TiPtSi (Pnma)
functional: r2SCAN+rVV10
formation enthalpy: -1.1 eV atom⁻¹

MgGeN2 (magnesium germanium nitride) (R-3m)
functional: r2SCAN+D3(BJ)
V/N: 9 Å³ per atom

Co4PdNi (P-6m2)
functional: DFT (LDA)
DOS near EF (about ±0.2 eV): 0.842 states/eV per atom
spin polarization near the Fermi level: -61.02 %
highest spin magnetic moment among all atomic sites: 1.784 Bohr magnetons

Fe3Co2 (I4/mmm)
functional: DFT-PBEsol
V/N: 11 Å³ per atom

MnFe5Al6 (P4/mmm), +1.12% shear strain between [110] and [001]
functional: DFT (LDA)
magnetic moment per atom: 0.4 Bohr magnetons per atom

LiMgSeH (R-3m)
functional: PBEsol+D3(BJ)
CBM effective mass: 0.41 m₀

In2B2As3Sb (Fmm2), at 2 GPa
functional: DFT-r2SCAN
a: 7.560 Å
length of lattice vector b: 7.654 Å
c-axis length: 11.68 Å
ρ: 5.873 g/cc
nearest-neighbor distance averaged over all atoms: 2.283 Å
minimum first-shell distance around B: 2.127 Å

C2H3AgClN (P21/m)
functional: HSE06+D3(BJ)
computed bandgap: 4.4 eV

Mn3Ir4Ga (Pmmm), -0.8% biaxial strain in the (001) plane
functional: DFT-PBEsol
remark: doubtful
magnetic moment per atom: 0.4 Bohr magnetons per atom

Fe6Co2Pt3Ni (Amm2), +2.25% biaxial strain in the (100) plane
functional: DFT-PBEsol
V/N: 12 Å³ per atom

CuInSn6 (R-3), -3.6% uniaxial strain along [1-100], other dimensions held
functional: DFT-HSE06
DOS near EF (about ±0.2 eV): 0.477 states/eV per atom
uniaxial stress (tension positive): -2.852 GPa

NiS2 (nickel disulfide) (P63mc)
functional: r2SCAN+D3(BJ)
DOS near EF (about ±0.2 eV): 0.307 states/eV per atom
GH: 28.60 GPa
Young's modulus E in the Hill approximation: 73.13 GPa
stiffness matrix element C11: 193.0 GPa
stiffness matrix element C12: 71.49 GPa
stiffness matrix element C13: 24.38 GPa

Hf2CoCu3Al2 (P3m1)
functional: DFT-HSE06
softest optical mode frequency at q = 0 (negative if unstable): 99.45 cm^-1

Nb7Mn (I4/mmm)
functional: PET-OMat-S (machine-learned potential)
softest optical mode frequency at q = 0 (negative if unstable): 102.9 cm^-1

CrMn2Co (Fm-3m), +2.4% biaxial strain in the (110) plane
functional: DFT (LDA)
remark: doubtful
magnetic moment per atom: 1.2 Bohr magnetons per atom

IrB (iridium monoboride) (Cmcm), +3% biaxial strain in the (010) plane
functional: MACE-MPA-0 (machine-learned potential)
V/N: 12 Å³ per atom